At the GGA-PBEsol level, Mg-substituted polar orthorhombic ZrO2 with Mg on 3.12% of cation sites and 1.56% of the O sites vacant to compensate it (film orientation (001), biaxial strain +3%, one Zr31MgO63 SQS, switching path: uniform, via Pbcm, oxygen through the cation planes) (remark: not checked against measurements) shows a polarization reversal barrier of 142.5 meV per formula unit, an E_reversed − E_initial (dopants fixed in place) of 0.0 meV per formula unit and a P_s = ΔP/2 along the c axis of 71.5 μC/cm². According to r2SCAN+rVV10, an M-phase (P21/c) HfO2 (001) film with 3 layers of metal ions and vacuum on both sides (without adsorbed species) (remark: the same calculation in HSE06 missed its lab check; it may have no barrier to the lower form; only metastable; the k-mesh can miss a band edge) has a bulk-referenced IP of the surface with the higher vacuum energy of 7.85 eV and a bulk-based ionization potential (IP) of the surface with lower E_vac of 7.62 eV. According to PBE0-D3(BJ) on r2SCAN+rVV10 geometries, the reaction Mg-O + H2O → Mg-OH + H-O of one molecule with one Mg-O bond in amorphous MgSiO3 (at one 1.99 Å bond picked as typical, with the attacked Mg bonded to 5 O, and the leaving O to 1 Si and 2 Mg at angles of 121° and 145° to the bond) (remark: barely checked against measurements; a learned potential made the glass; other bonds change too; probably about 0.2 eV too low, to judge by coupled cluster on molecules; the search is unsure in glasses with a metal; includes the molecule's move from another atom, where it may react more easily; the attacked bond doesn't fully break; the product is barely a minimum) has an activation energy relative to the molecule's lowest-energy state next to the bond of 0.83 eV. According to r2SCAN+rVV10, a 6-atom Co cluster on TiN(111) terminated by a complete F layer at the positions of the next N layer (lowest in energy among the heaped or upright isomers) (remark: an idealized termination) has a smallest Co-Co separation within the cluster of 2.26 Å, a shortest adsorbate–F(surface) distance of 2.20 Å, a total Bader charge of the cluster of 0.58 e, a Hirshfeld-partitioned net spin moment on the supported cluster of 14.3 μB and a cluster–support adhesion energy, E_adh (gas-phase cluster fixed in the adsorbed geometry as reference, positive for binding) of 0.92 eV. According to optB88-vdW//rev-vdW-DF2, SiI3N(CH3)2* → N(CH3)2* + SiI3* on Si-terminated Mo3Si(110) (remark: the same calculation in rev-vdW-DF2 missed its lab check; an adsorbate has partly split) has a transition-state energy relative to the adsorbed reactant of 0.30 eV. According to ωB97X-D3(BJ), an intermediate of the gas-phase oxidative addition Ru(cod)(CO)2 + H2 → RuH2(cod)(CO)2 (singlet, with both the old and the new bonds; cod: 1,5-cyclooctadiene) has an entropy minus the summed entropies of the isolated reactants, all at 1 bar and 298 K of -126.5 J/(mol K) and an overall charge on the first reactant's atoms by Hirshfeld (stockholder) partitioning of 0.03 e. According to optB88-vdW//rev-vdW-DF2, CH3I(ads) on Si-terminated WSi2(112), tetragonal phase (remark: the same calculation in rev-vdW-DF2 missed its lab check) has an E_ad (negative = bound) of -0.57 eV and a formation energy (gas-phase references: CH4, HI, H2) of 0.07 eV. According to r2SCAN + a Boltzmann size-effect model, θ-CuAl2 (space group I4/mcm) ((111) top surface, current in that plane and perpendicular to [10-1], single crystal with fully diffuse surfaces) (remark: not checked against measurements; its bulk resistivity comes from a calculation that missed its lab check) has an electrical resistivity as a 5 nm thin film at 295 K of 13.4 μΩ-cm, an electrical resistivity as a 10 nm thin film at 295 K of 9.55 μΩ-cm and an electrical resistivity as a 20 nm thin film at 295 K of 7.49 μΩ-cm. According to r2SCAN on HSE06 geometries, an O interstitial defect complexed with an In substitutional in c-silicon (charge 0, spin 1/2, about Cs symmetry, nucleus: O with 2 Si at 1.62 to 1.64 Å, part of the defect, 1.62 Å from the atom with the most spin) (remark: in a test radical the isotropic part was over 25% off the all-electron value) has an isotropic ¹⁷O HFCC of -39.1 MHz and a ¹⁷O anisotropic hfi parameter (A∥ − a)/2 of -6.70 MHz. According to r2SCAN+rVV10, NH3 adsorbed on Co(0001) precovered with 1 ML H in fcc hollows (adsorbed without dissociation, 1.19/nm²) has an E_def(surface) of 0.39 eV, an adsorbate distortion energy of 0.01 eV, an adsorbate-surface interaction energy E_int at the adsorbed geometry of -0.62 eV, a dispersion component of the adsorption energy from the nonlocal correlation functional of -0.15 eV, a change in zero-point energy upon adsorption of 0.09 eV and a highest harmonic ν̃ of the adsorbate of 3577 cm-1. At the GGA-PBEsol level, w-AlN:Fe with Fe at 4.17% of cation sites (unstressed, disorder represented by a single Al46Fe2N48 quasirandom cell) (remark: the same calculation in r2SCAN+rVV10 missed its lab check) shows a k_t^2 of 7.1 %. At the ωB97M-V/SMD//B3LYP-D4 level, the SiF-Si + HF2⁻ reaction in water (Si–Si cleavage below the dimer, H-capped Si9 cluster of Si(100)) (3 additional explicit water molecules, 1 M etchant, associative mechanism) (remark: this method missed its lab check; no saddle was found, so a constrained structure stands in for it) shows an electronic energy change from the separated reactants to the second transition state, in which the Si–Si bond is cleaved of 2.4 kJ mol⁻¹ and an electronic energy of the third transition state relative to the separated reactants (Si-F forms and H transfer) of 14.9 kJ/mol. According to r2SCAN with semicore states, an O atom (bonded to 1 In and 2 Ga at 1.81 to 2.08 Å) in a-InGaZnO4 at a low density of 4.75 g/cm³ (no defects, quench #4) (remark: such values missed their lab check; a learned potential made the glass) has an electric quadrupole coupling constant C_Q of the O-17 nucleus of 4.04 MHz. At the scalar-relativistic PBE0 level, an isolated pair of neutral Ge and Zr atoms (lowest electronic state found, relative to the separate atoms) (remark: not checked against measurements) shows an interatomic potential at 2.2 Å of -2.171 eV. At the HSE level, polar orthorhombic (Pca21) Hf0.5Zr0.5O2 with Ce on 9.38% of the cation sites (stress-free, one quasi-random Zr15Hf14Ce3O64 cell) (remark: not checked against measurements) shows a calculated E_gap (counting any defect levels) of 4.07 eV. According to r²SCAN, B on the C site in 4H-silicon carbide (-1 charged defect on a quasi-cubic C site of the 4H lattice) has a minimum principal value of the onsite force-constant tensor Φ_ii of the boron atom of 27.0 eV/Å², an intermediate principal on-site spring constant k_mid of boron of 27.3 eV/Å² and a largest eigenvalue of the on-site force-constant matrix of B of 27.3 eV/Å². At the HSE level, an added W atom (bonded to 6 O at 1.74 to 2.60 Å; 6.7 Å into the amorphous InGaZnO4 from the interface) at W on Ga's site with added H (charge +4; 5.9 Å into the amorphous InGaZnO4 from the interface) in a stack of a-SiO2 on a-InGaZnO4 (model 2) (remark: one small model of the interface; includes a wider rearrangement of the stack) shows a ground-state intrinsic atomic orbital (IAO) charge on the tungsten atom of 2.00 e. At the transition-state theory on rev-vdW-DF2//r2SCAN+rVV10 level, bis(ethylcyclopentadienyl)ruthenium adsorbed on a full inhibitor layer of trimethylamine (bound by NMe3 → C3H8N* + ½ H2; 3.2 per nm²) on bare Ru(0001) (1.57 nm² cell) (remark: not checked against measurements; with estimated vibrations) shows an Arrhenius desorption activation energy of the intact molecule at 250 °C of 0.57 eV, a log10 of the rate constant for non-dissociative desorption in s⁻¹ at 150 °C of 11.4 and a log10 of the rate constant for non-dissociative desorption in s⁻¹ at 250 °C of 12.8. According to HSE, As on the N site in wurtzite aluminum nitride (space group P63mc) has a no-phonon line energy for electron trapping by the defect in charge state +1 of 4.35 eV, a d_FC (electron capture, initial charge state +1) of 0.77 eV, an average phonon energy for electron capture in charge state +1 of 76 meV, a lower bound on the Huang–Rhys factor S for electron capture in charge state +1 of 10.1, a classical ΔE_b for nonradiative electron capture at charge +1 of 4.16 eV and a peak emission energy E_em for electron capture at charge +1 (if radiative) of 3.58 eV. At the transition-state theory on optB88-vdW//r2SCAN+rVV10 level, the reaction O-[C4H12NSi]* + HfI4 → O-HfI3* + [C4H12NSi]I at a full inhibitor layer of bis(dimethylamino)dimethylsilane (bound by SiMe2(NMe2)2 + H* → SiC4H12N* + C2H7N; 2.1 per nm²), less one molecule per cell, on non-crystalline SiO2 with 4.1 surface OH groups per square nanometer (1.45 nm² surface unit cell, gas-phase pressure of 10 Pa) (remark: not checked against measurements; one patch of a glass that a learned potential made; the reference layer relaxed to a lower form; the slab has a lower form; with estimated vibrations) shows a log10 of the site-normalized net reaction rate in s⁻¹ at 150 °C, with competing channels neglected of -10.0, a log10 of the site-normalized net reaction rate in s⁻¹ at 250 °C, with competing channels neglected of -8.4 and a log10 of the site-normalized net reaction rate in s⁻¹ at 350 °C, with competing channels neglected of -7.3. At the r2SCAN+rVV10 level, strontium substituted on the zirconium site at the 180° domain wall on (010) in ferroelectric Pca2_1 ZrO2 (defect of charge -2 at (0, 0, 0) in paraelectric parent coordinates, one per 54 Å² of Pbca-like wall, tetragonal pattern inverted, polar layers unshifted) (remark: not checked against measurements; uncorrected for its images' field, which can attract the wall) shows a defect–domain-wall binding energy (positive = attractive) of 0.107 eV and a defect energy offset between the two domains, magnitude of 0.000 eV. According to r²SCAN, an O atom (bonded to 1 In and 3 Zn; 3.45 Å from the defect) at an O vacancy holding one H (charge -1; as H on metal; the missing O was bonded to 1 In and 3 Zn; nearest metals Zn at 1.5 Å, Zn at 1.7 Å, Zn at 1.8 Å, Zn at 2.6 Å and Zn at 2.9 Å) in amorphous In-Zn oxide (In:Zn = 1:3) (remark: such values missed their lab check; a learned potential made the glass; metals trap two of the electrons, and in HSE06 such forms are almost never as stable as charge +1) has an electric quadrupole coupling constant C_Q of the O-17 nucleus of -3.54 MHz and an asymmetry η_Q of the quadrupole coupling tensor of 0.32. According to harmonic transition-state theory on optB88-vdW//rev-vdW-DF2, Al(C2H5)2Br* → Al(C2H5)Br* + C2H5* on Al-terminated Al3Ta(110) (remark: the same calculation in rev-vdW-DF2 missed its lab check on barriers; no saddle was found on the path) has a decadic logarithm of the forward rate coefficient in s⁻¹ at 200 °C of 11.8, a decadic logarithm of the forward rate coefficient in s⁻¹ at 300 °C of 12.2, a decadic logarithm of the forward rate coefficient in s⁻¹ at 400 °C of 12.6, a log10(k_rev/s⁻¹) at 300 °C, per site at unit coverages of 13.1 and a reactive sticking coefficient at 300 °C (log10) of 0.0. According to harmonic transition-state theory on rev-vdW-DF2, the elementary step SiFI2* → SiFI* + I* at the Ni/Si-terminated (111) surface of NiSi (remark: this method missed its lab check on barriers) has a decadic logarithm of the forward rate coefficient in s⁻¹ at 200 °C of 11.8, a decadic logarithm of the forward rate coefficient in s⁻¹ at 300 °C of 11.9 and a decadic logarithm of the forward rate coefficient in s⁻¹ at 400 °C of 12.1. According to PBEsol + Boltzmann transport with a constant relaxation time, D1a WNi4 (r2SCAN-relaxed structure) (remark: the same calculation in r2SCAN missed its lab check on Hall coefficients for a constant mean free path) has a weak-field ordinary Hall coefficient at 295 K with the magnetic field along the a axis of 3.39 ×10⁻¹⁰ m³/C, an initial slope dρ_H/dB of the ordinary Hall resistivity at 295 K for B ∥ c (negative if electron-like) of 0.819 ×10⁻¹⁰ m³/C and a directionally averaged low-field Hall coefficient R_0 at T = 295 K of 2.54 ×10⁻¹⁰ m³/C. At the r2SCAN+rVV10 level, vacancy-compensated Hf-doped rocksalt AlN (Hf on 12.5% and vacancies on 4.17% of all cation sites) (unstressed, disorder represented by a single Al40Hf6N48 quasirandom cell) shows an average Bader charge of Al of 2.54 e, an average Bader charge of Hf of 2.41 e and an average Bader charge of N of -2.41 e. According to scalar-relativistic r2SCAN, an isolated neutral Ga–Zr atom pair (lowest-energy electronic solution found) has an ε_HOMO(R = 0.7 Å) of -3.32 eV, an ε_HOMO(R = 0.8 Å) of -3.42 eV, an ε_HOMO(R = 0.9 Å) of -3.52 eV, an ε_HOMO(R = 1 Å) of -3.64 eV, an ε_HOMO(R = 1.1 Å) of -4.15 eV and an ε_HOMO(R = 1.2 Å) of -3.92 eV. According to r2SCAN+rVV10, initially clean m-ZrO2(-111) with an adsorbed HF density of 6.8 × 10¹⁴ cm⁻² (in-plane supercell area: 1.33 nm2) (remark: a rebuilt layer, which a real surface needn't reach) has a N_broken (back bonds, per cell) of 6. According to rev-vdW-DF2, MoOBr4(ads) → MoBr4(ads) + O(ads) on Si-terminated tetragonal MoSi2(112) (remark: this method missed its lab check; a lower path, on which other bonds change too, may exist; only an estimate, as no saddle converged) has a transition-state energy referenced to the vapour-phase reactant of -3.12 eV. According to ωB97M-V//r2SCAN+rVV10, the reaction Sr(acac)* + F* + Sn(acac)2(g) → Sr(acac)2* + SnF(acac)(g) at a top Sr atom (originally bonded to 7 F) on SrF2(111) slab (in-plane supercell area: 1.29 nm2) (remark: not checked against measurements; crowded by its periodic images) has a ligand uptake energy (negative = exothermic) of -0.02 eV. At the r2SCAN+rVV10 level, vacancy-compensated N-doped tetragonal HfO2 (P42/nmc), with N on 3.12% of anion sites and vacancies on 1.56% of O sites (epitaxially constrained to the polar phase's 0% biaxially strained (111) plane, in its own most stable orientation, Hf32O61N2 cell) (remark: not checked against measurements; the tetragonal cell is distorted, and is tetragonal only on average) shows a calculated E_gap (counting any defect levels) of 4.44 eV. At the PBEsol + Boltzmann transport with electron-phonon scattering level, L12 MgAg3 (space group Pm-3m) (remark: the same calculation in r2SCAN missed its lab check) shows a phonon-limited electrical resistivity at 295 K of 2.95 μΩ-cm and an electron mean free path λ at 295 K, from the ρλ product and the phonon-limited resistivity of 29.0 nm.